r²SCAN predicts that YbS2 [P-1] has a net magnetization of 0.16 μB/atom.

r²SCAN predicts that CCrFe$_{2}$Ga [No. 123] has a net magnetization of 0.12 μB/atom.

r2SCAN+rVV10 predicts that CuPuSe$_{3}$Sr [No. 63] has a net magnetization of 0.83 μB/atom.

r2SCAN+rVV10 gives C$_{12}$H$_{8}$Cl$_{2}$FeN$_{4}$ [No. 14] a net magnetization of 0.00 μB/atom.

r2SCAN+U+rVV10 gives Bi$_{2}$CuF$_{12}$ [No. 2] a net magnetization of 0.00 μB/atom.

r2SCAN+U predicts that F$_{6}$MoSr [No. 2] has a net magnetization of 0.00 μB/atom.

r2SCAN+U gives KBaMoF6 [P-31c] a net magnetization of 0.33 μB/atom.

r²SCAN gives CrGa$_{2}$Pt$_{9}$ [No. 123] a net magnetization of 0.23 μB/atom.

r²SCAN predicts that VPd6Au [P4/mmm] has a net magnetization of 0.00 μB/atom.

r2SCAN+U predicts that O$_{9}$PuRb$_{2}$Si$_{3}$ [No. 176] has a net magnetization of 0.27 μB/atom.

r2SCAN+U predicts that Cl$_{6}$CuLiMn [No. 102] has a net magnetization of 0.00 μB/atom.

r²SCAN gives CaCuO$_{3}$Sr [No. 12] a net magnetization of 0.00 μB/atom.

r²SCAN predicts that CoMn$_{3}$Pd$_{12}$ [No. 123] has a net magnetization of 1.13 μB/atom.

r²SCAN gives NiPt [No. 8] a net magnetization of 0.61 μB/atom. As measured, NiPt (disordered, Fm-3m) has a saturation moment per atom of 0.25 μB (disordered, vibrating sample magnetometer).

r2SCAN+U+rVV10 predicts that AgBr$_{6}$K$_{2}$Mo [No. 166] has a net magnetization of 0.00 μB/atom.

r2SCAN+U+rVV10 predicts that Cl$_{6}$CrK$_{2}$Tl$_{2}$ [No. 12] has a net magnetization of 0.36 μB/atom.

r²SCAN gives La8RhPd2 [C2/m] a net magnetization of 0.06 μB/atom.

r2SCAN+U+rVV10 predicts that Br$_{8}$Co$_{2}$CsPd [No. 148] has a net magnetization of 0.42 μB/atom.

r2SCAN+U predicts that F$_{9}$O$_{3}$V$_{4}$ [No. 5] has a net magnetization of 0.00 μB/atom.

r2SCAN+rVV10 predicts that NpRb$_{3}$Sr$_{2}$Te$_{6}$ [No. 12] has a net magnetization of 0.00 μB/atom.

r2SCAN+U gives O$_{7}$Rb$_{3}$U$_{2}$ [No. 63] a net magnetization of 0.08 μB/atom.

r2SCAN+rVV10 gives C$_{10}$H$_{14}$CoN$_{2}$O$_{10}$P$_{2}$ [No. 14] a net magnetization of 0.08 μB/atom.

r2SCAN+U+rVV10 gives (NH$_{4}$)$_{2}$VOF$_{4}$·H$_{2}$O [No. 14] a net magnetization of 0.05 μB/atom.

r2SCAN+U predicts that Fr2CoF5 [Pmmm] has a net magnetization of 0.00 μB/atom.

r²SCAN gives AuPd$_{2}$V [No. 123] a net magnetization of 0.00 μB/atom.

r²SCAN gives Ca$_{4}$GaNi [No. 15] a net magnetization of 0.05 μB/atom.

r²SCAN gives VCrB4 [Immm] a net magnetization of 0.00 μB/atom.

r²SCAN gives Au$_{2}$GaTi$_{3}$ [No. 123] a net magnetization of 0.14 μB/atom.

r2SCAN+U+rVV10 gives Br$_{6}$CrNa$_{2}$Sn [No. 1] a net magnetization of 0.00 μB/atom.

r²SCAN predicts that As$_{3}$V$_{5}$ [No. 62] has a net magnetization of 0.00 μB/atom.

r²SCAN predicts that Co$_{2}$LaSi$_{2}$ [No. 129] has a net magnetization of 0.00 μB/atom.

r2SCAN+rVV10 gives C$_{2}$H$_{5}$ClCuO$_{4}$ [No. 14] a net magnetization of 0.08 μB/atom.